DFT results

the gas-phase dissociative ionization e⁻ + BF2(OH) → BF(OH)⁺ + F + 2 e⁻
functional: B2GP-PLYP-D3(BJ)//ωB97X-D3(BJ)
remark: not checked against measurements
thermochemical threshold at 0 K: 14.79 eV

4H-carborundum, vacancy–fluorine complex (V_Si–F_C), 4H polytype, charge +1, spin 1, on the hexagonal site of Si and the quasi-cubic site of C, about Cs symmetry, nucleus: Si with 4 C at 1.83 to 1.91 Å, 1.83 Å from the atom with the most spin, mean of 2 alike, the higher in isotropic coupling's size of 2 such
functional: HSE
Voronoi spin population of the atom: 0.002 electrons
site-projected net spin of s character (PAW sphere): -0.003 electrons
local p-channel spin population (PAW-sphere projection): -0.006 electrons
atomic d spin population ρd (PAW sphere): 0.007 electrons

amorphous In-Ga-Zn oxide (In:Ga:Zn = 3:1:2), In atom (bonded to 6 O; 3.94 Å from the defect) at interstitial H (charge -1; as a hydroxyl; nearest metals Zn at 2.3 Å, Ga at 2.4 Å, Zn at 2.7 Å, In at 2.8 Å and Ga at 2.8 Å)
functional: r²SCAN
remark: such values missed their lab check, which had only other elements; a learned potential made the glass; it may ionize in a larger cell; metals trap two of the electrons, and in HSE06 such forms are almost never as stable as charge +1; includes a lasting rearrangement of the glass
¹¹⁵In NMR quadrupolar coupling parameter C_Q: -190 MHz
quadrupole asymmetry parameter η: 0.85

Al on Zr's site in a stack of monoclinic ZrO2(010) between TiN(001) electrodes, 2.4 Å from the electrode's outer plane at interface 1, at a site bonded to 1 N + 6 O, 9.2×10¹³ per cm²
functional: GGA-PBEsol
remark: one site in one model; the oxide holds a little charge at the Fermi level; only its sign was checked against measurements
shift of the metal/oxide barrier for electrons (positive toward higher effective work function): 0.11 eV

elementary step HCHO* + * → CH2* + O* on Ni(111)
functional: rev-vdW-DF2
remark: not checked against measurements
energy of reaction with all species adsorbed separately: -0.54 eV

the reaction CH3CH2OH* → CH3CH2O* + H* on Ru(0001) precovered with 1.3 PhEt per nm², 1.59 nm² cell, PhEt: ethylbenzene
functional: rev-vdW-DF2
remark: this method missed its lab check on clean surfaces' barriers
barrier height from the adsorbed reactant to the transition state: 0.69 eV
reverse reaction barrier with respect to separately adsorbed products: 1.36 eV

underdense amorphous InGaZnO4 of density 4.75 g/cm³, 12 O atoms (those within 4 Å of the defect) at interstitial H (charge -1; as H on metal; nearest metals Zn at 1.7 Å, In at 1.8 Å, Zn at 2.9 Å, In at 3.2 Å and Ga at 3.3 Å)
functional: r²SCAN
remark: not checked against measurements; a learned potential made the glass; usually not the lowest form at this charge; without the cell's charged background, about 0.2 eV higher per unit of positive charge
mean O 1s binding energy shift in the initial-state approximation, relative to the same atoms without the defect: -0.12 eV

Si2N2O (space group Cmc21), O on N's site next to a vacancy of Si, charge -2, spin 1/2, about C1 symmetry, nucleus: N with 2 Si at 1.64 Å, 2.73 Å from the atom with the most spin
functional: HSE
principal component of A(¹⁴N) with the smallest absolute value: 27.9 MHz
¹⁴N HFC principal value Aii (second largest in magnitude): 28.3 MHz
¹⁴N HFC tensor principal value of greatest magnitude: 55.3 MHz
core spin-polarisation contribution to the ¹⁴N Fermi contact term: -8.50 MHz